{"formula": "Ti₄In₂C", "sg": "#58", "case": "double counting: fixed, bands: r2scan, kelvin: 600", "xc": "r2SCAN+DMFT at 600 K with a fixed double counting, paramagnetic", "Eg (DMFT, paramagnetic) [eV]": 0.0, "m*/m_DFT from DMFT": 1.22, "Sommerfeld coefficient γ per formula unit from DMFT [mJ/(mol K²)]": 20.4, "maximum persistent local moment μ_loc (one Cartesian component, paramagnetic DMFT) [μB]": 0.23, "maximum DMFT instantaneous local moment √⟨m_z²⟩ [μB]": 1.60}
{"formula": "Ti₅Ga₃", "sg": "#140", "xc": "r2SCAN+DMFT at 600 K with a fixed double counting, paramagnetic", "Eg (DMFT, paramagnetic) [eV]": 0.0, "m*/m_DFT from DMFT": 1.34, "Sommerfeld coefficient γ per formula unit from DMFT [mJ/(mol K²)]": 29.7, "maximum DMFT instantaneous local moment √⟨m_z²⟩ [μB]": 1.62, "maximum persistent local moment μ_loc (one Cartesian component, paramagnetic DMFT) [μB]": 0.40}
{"formula": "Ti₃ZnN", "sg": "#221", "case": "double counting: fixed, bands: pbesol, kelvin: 600", "xc": "PBEsol+DMFT at 600 K with a fixed double counting, paramagnetic", "Eg (DMFT, paramagnetic) [eV]": 0.0, "m*/m_DFT from DMFT": 1.26, "Sommerfeld coefficient γ per formula unit from DMFT [mJ/(mol K²)]": 10.1, "DMFT persistent local moment [μB]": 0.18, "DMFT instantaneous local magnetic moment [μB]": 1.629}
{"formula": "Zr3TaC4", "sg": "Pm-3m", "xc": "PBEsol+DMFT at 600 K with a fixed double counting, paramagnetic", "Eg (DMFT, paramagnetic) [eV]": 0.0, "m*/m_DFT from DMFT": 1.00, "Sommerfeld coefficient γ per formula unit from DMFT [mJ/(mol K²)]": 4.1, "DMFT instantaneous local magnetic moment [μB]": 1.608, "DMFT persistent local moment [μB]": 0.00}
{"formula": "Ti₂NiRh₅", "sg": "#55", "xc": "r2SCAN+DMFT at 600 K with a fixed double counting, paramagnetic", "Eg (DMFT, paramagnetic) [eV]": 0.0, "m*/m_DFT from DMFT": 1.18, "Sommerfeld coefficient γ per formula unit from DMFT [mJ/(mol K²)]": 16.2, "DMFT instantaneous local magnetic moment [μB]": 1.536, "DMFT persistent local moment [μB]": 0.11}
{"formula": "FeCo₃Al₂", "sg": "#123", "xc": "PBEsol+DMFT at 600 K with a fixed double counting, paramagnetic", "Eg (DMFT, paramagnetic) [eV]": 0.0, "maximum DMFT instantaneous local moment √⟨m_z²⟩ [μB]": 2.77, "maximum persistent local moment μ_loc (one Cartesian component, paramagnetic DMFT) [μB]": 2.55}
{"formula": "CaCo₂Ge₂", "sg": "#139", "xc": "r2SCAN+DMFT at 600 K with a fixed double counting, paramagnetic", "Eg (DMFT, paramagnetic) [eV]": 0.0, "m*/m_DFT from DMFT": 1.27, "Sommerfeld coefficient γ per formula unit from DMFT [mJ/(mol K²)]": 5.3, "maximum DMFT instantaneous local moment √⟨m_z²⟩ [μB]": 1.38, "maximum persistent local moment μ_loc (one Cartesian component, paramagnetic DMFT) [μB]": 0.06}
{"formula": "L12 FeNi3", "sg": "Pm-3m", "xc": "r2SCAN+DMFT at 600 K with a fixed double counting, paramagnetic", "Eg (DMFT, paramagnetic) [eV]": 0.0, "maximum DMFT instantaneous local moment √⟨m_z²⟩ [μB]": 2.75, "maximum persistent local moment μ_loc (one Cartesian component, paramagnetic DMFT) [μB]": 2.51}
{"formula": "Fe₃Co₄Ga", "sg": "#123", "case": "double counting: fixed, bands: pbesol, kelvin: 600", "xc": "PBEsol+DMFT at 600 K with a fixed double counting, paramagnetic", "Eg (DMFT, paramagnetic) [eV]": 0.0, "maximum persistent local moment μ_loc (one Cartesian component, paramagnetic DMFT) [μB]": 2.45, "maximum DMFT instantaneous local moment √⟨m_z²⟩ [μB]": 2.70}
{"formula": "KMo₃Te₃", "sg": "#176", "xc": "r2SCAN+DMFT at 600 K with a fixed double counting, paramagnetic", "Eg (DMFT, paramagnetic) [eV]": 0.0, "m*/m_DFT from DMFT": 1.09, "Sommerfeld coefficient γ per formula unit from DMFT [mJ/(mol K²)]": 2.2, "DMFT instantaneous local magnetic moment [μB]": 1.704, "DMFT persistent local moment [μB]": 0.04}
{"formula": "TiMn", "sg": "Pm-3m", "xc": "PBEsol+DMFT at 600 K with a fixed double counting, paramagnetic", "Eg (DMFT, paramagnetic) [eV]": 0.0, "m*/m_DFT from DMFT": 1.50, "Sommerfeld coefficient γ per formula unit from DMFT [mJ/(mol K²)]": 10.9, "maximum DMFT instantaneous local moment √⟨m_z²⟩ [μB]": 2.07, "maximum persistent local moment μ_loc (one Cartesian component, paramagnetic DMFT) [μB]": 0.60}
{"formula": "Co4Ga3Ge", "sg": "Im-3m", "case": "j: 0.0, double counting: fixed, bands: pbesol, kelvin: 600", "xc": "PBEsol+DMFT at 600 K with J = 0 eV and a fixed double counting, paramagnetic", "Eg (DMFT, paramagnetic) [eV]": 0.0, "m*/m_DFT from DMFT": 1.46, "Sommerfeld coefficient γ per formula unit from DMFT [mJ/(mol K²)]": 40.9, "maximum persistent local moment μ_loc (one Cartesian component, paramagnetic DMFT) [μB]": 0.18, "maximum DMFT instantaneous local moment √⟨m_z²⟩ [μB]": 1.26}
{"formula": "Y3Fe2Si3", "sg": "Cmcm", "xc": "PBEsol+DMFT at 600 K with a fixed double counting, paramagnetic", "Eg (DMFT, paramagnetic) [eV]": 0.0, "m*/m_DFT from DMFT": 1.52, "Sommerfeld coefficient γ per formula unit from DMFT [mJ/(mol K²)]": 16.3, "maximum DMFT instantaneous local moment √⟨m_z²⟩ [μB]": 1.95, "maximum persistent local moment μ_loc (one Cartesian component, paramagnetic DMFT) [μB]": 0.69}
{"formula": "VMnP", "sg": "Pnma", "xc": "PBEsol+DMFT at 600 K with a fixed double counting, paramagnetic", "Eg (DMFT, paramagnetic) [eV]": 0.0, "m*/m_DFT from DMFT": 2.64, "Sommerfeld coefficient γ per formula unit from DMFT [mJ/(mol K²)]": 34.5, "maximum DMFT instantaneous local moment √⟨m_z²⟩ [μB]": 2.23, "DMFT persistent local moment [μB]": 1.25}
{"formula": "TiCoSi", "sg": "#189", "xc": "PBEsol+DMFT at 600 K with a fixed double counting, paramagnetic", "Eg (DMFT, paramagnetic) [eV]": 0.0, "m*/m_DFT from DMFT": 1.33, "Sommerfeld coefficient γ per formula unit from DMFT [mJ/(mol K²)]": 7.8, "maximum DMFT instantaneous local moment √⟨m_z²⟩ [μB]": 1.61, "maximum persistent local moment μ_loc (one Cartesian component, paramagnetic DMFT) [μB]": 0.20}
{"formula": "SrPd₂Ge₂", "sg": "#139", "xc": "r2SCAN+DMFT at 600 K with a fixed double counting, paramagnetic", "Eg (DMFT, paramagnetic) [eV]": 0.0, "m*/m_DFT from DMFT": 1.01, "DMFT instantaneous local magnetic moment [μB]": 0.701, "DMFT persistent local moment [μB]": 0.01, "experimental value": "band gap 0 eV (ThCr2Si2 type, a metal, no gap)"}
{"formula": "Fe₃B₂", "sg": "#127", "xc": "PBEsol+DMFT at 600 K with a fixed double counting, paramagnetic", "Eg (DMFT, paramagnetic) [eV]": 0.0, "m*/m_DFT from DMFT": 3.36, "Sommerfeld coefficient γ per formula unit from DMFT [mJ/(mol K²)]": 104.7, "maximum DMFT instantaneous local moment √⟨m_z²⟩ [μB]": 2.15, "maximum persistent local moment μ_loc (one Cartesian component, paramagnetic DMFT) [μB]": 1.35}
{"formula": "Fe5Ga", "sg": "C2/m", "xc": "PBEsol+DMFT at 600 K with a fixed double counting, paramagnetic", "Eg (DMFT, paramagnetic) [eV]": 0.0, "maximum DMFT instantaneous local moment √⟨m_z²⟩ [μB]": 2.43, "maximum persistent local moment μ_loc (one Cartesian component, paramagnetic DMFT) [μB]": 1.97}
{"formula": "Cr₄GeSe₈", "sg": "#216", "xc": "PBEsol+DMFT at 600 K with a fixed double counting, paramagnetic", "Eg (DMFT, paramagnetic) [eV]": 0.0, "maximum DMFT instantaneous local moment √⟨m_z²⟩ [μB]": 3.42, "DMFT persistent local moment [μB]": 3.19}
{"formula": "Fe3Ge", "sg": "Pm-3m", "xc": "r2SCAN+DMFT at 600 K with a fixed double counting, paramagnetic", "Eg (DMFT, paramagnetic) [eV]": 0.0, "maximum DMFT instantaneous local moment √⟨m_z²⟩ [μB]": 2.27, "maximum persistent local moment μ_loc (one Cartesian component, paramagnetic DMFT) [μB]": 1.67}
{"formula": "NbVCo", "sg": "#38", "xc": "r2SCAN+DMFT at 600 K with a fixed double counting, paramagnetic", "Eg (DMFT, paramagnetic) [eV]": 0.0, "m*/m_DFT from DMFT": 1.25, "Sommerfeld coefficient γ per formula unit from DMFT [mJ/(mol K²)]": 12.9, "maximum DMFT instantaneous local moment √⟨m_z²⟩ [μB]": 1.85, "maximum persistent local moment μ_loc (one Cartesian component, paramagnetic DMFT) [μB]": 0.19}
{"formula": "MnCoAl₂", "sg": "#123", "xc": "PBEsol+DMFT at 600 K with a fixed double counting, paramagnetic", "Eg (DMFT, paramagnetic) [eV]": 0.0, "maximum DMFT instantaneous local moment √⟨m_z²⟩ [μB]": 2.86, "maximum persistent local moment μ_loc (one Cartesian component, paramagnetic DMFT) [μB]": 2.40}
{"formula": "VFe4Co", "sg": "P3m1", "case": "double counting: fixed, bands: pbesol, kelvin: 600", "xc": "PBEsol+DMFT at 600 K with a fixed double counting, paramagnetic", "Eg (DMFT, paramagnetic) [eV]": 0.0, "maximum persistent local moment μ_loc (one Cartesian component, paramagnetic DMFT) [μB]": 1.95, "maximum DMFT instantaneous local moment √⟨m_z²⟩ [μB]": 2.44}
{"formula": "Ta₃Mo₂Os", "sg": "#164", "case": "double counting: fixed, bands: r2scan, kelvin: 600", "xc": "r2SCAN+DMFT at 600 K with a fixed double counting, paramagnetic", "Eg (DMFT, paramagnetic) [eV]": 0.0, "m*/m_DFT from DMFT": 1.05, "Sommerfeld coefficient γ per formula unit from DMFT [mJ/(mol K²)]": 8.8, "DMFT persistent local moment [μB]": 0.10, "DMFT instantaneous local magnetic moment [μB]": 1.671}
{"formula": "WMo", "sg": "Fd-3m", "xc": "PBEsol+DMFT at 600 K with a fixed double counting, paramagnetic", "Eg (DMFT, paramagnetic) [eV]": 0.0, "m*/m_DFT from DMFT": 1.05, "Sommerfeld coefficient γ per formula unit from DMFT [mJ/(mol K²)]": 2.8, "DMFT instantaneous local magnetic moment [μB]": 1.729, "DMFT persistent local moment [μB]": 0.05}
{"formula": "ScMn₂BC", "sg": "#63", "xc": "PBEsol+DMFT at 600 K with a fixed double counting, paramagnetic", "Eg (DMFT, paramagnetic) [eV]": 0.0, "m*/m_DFT from DMFT": 1.60, "Sommerfeld coefficient γ per formula unit from DMFT [mJ/(mol K²)]": 19.3, "maximum DMFT instantaneous local moment √⟨m_z²⟩ [μB]": 2.00, "maximum persistent local moment μ_loc (one Cartesian component, paramagnetic DMFT) [μB]": 0.50}
{"formula": "Fe₂MoAl", "sg": "#225", "xc": "PBEsol+DMFT at 600 K with a fixed double counting, paramagnetic", "Eg (DMFT, paramagnetic) [eV]": 0.0, "m*/m_DFT from DMFT": 2.11, "Sommerfeld coefficient γ per formula unit from DMFT [mJ/(mol K²)]": 26.3, "maximum DMFT instantaneous local moment √⟨m_z²⟩ [μB]": 1.86, "DMFT persistent local moment [μB]": 0.74}
{"formula": "DyCoGa5", "sg": "P4/mmm", "xc": "r2SCAN+DMFT at 600 K with a fixed double counting, paramagnetic", "remark": "4f levels left out", "Eg (DMFT, paramagnetic) [eV]": 0.0, "m*/m_DFT from DMFT": 1.11}
{"formula": "FeCoB₂", "sg": "#31", "case": "double counting: fixed, bands: r2scan, kelvin: 600", "xc": "r2SCAN+DMFT at 600 K with a fixed double counting, paramagnetic", "Eg (DMFT, paramagnetic) [eV]": 0.0, "DMFT persistent local moment [μB]": 0.75, "DMFT instantaneous local magnetic moment [μB]": 1.837}
{"formula": "YMn6Sn6", "sg": "P6/mmm", "xc": "r2SCAN+DMFT at 600 K with a fixed double counting, paramagnetic", "Eg (DMFT, paramagnetic) [eV]": 0.0, "maximum DMFT instantaneous local moment √⟨m_z²⟩ [μB]": 3.33, "maximum persistent local moment μ_loc (one Cartesian component, paramagnetic DMFT) [μB]": 3.04}
{"formula": "Ti₂CN", "sg": "#123", "xc": "r2SCAN+DMFT at 600 K with a fixed double counting, paramagnetic", "Eg (DMFT, paramagnetic) [eV]": 0.0, "m*/m_DFT from DMFT": 1.11, "maximum DMFT instantaneous local moment √⟨m_z²⟩ [μB]": 1.46, "maximum persistent local moment μ_loc (one Cartesian component, paramagnetic DMFT) [μB]": 0.03}
{"formula": "Y₂Co₂SiC", "sg": "#71", "xc": "PBEsol+DMFT at 600 K with a fixed double counting, paramagnetic", "Eg (DMFT, paramagnetic) [eV]": 0.0, "m*/m_DFT from DMFT": 1.18, "Sommerfeld coefficient γ per formula unit from DMFT [mJ/(mol K²)]": 11.5, "DMFT instantaneous local magnetic moment [μB]": 1.416, "DMFT persistent local moment [μB]": 0.14}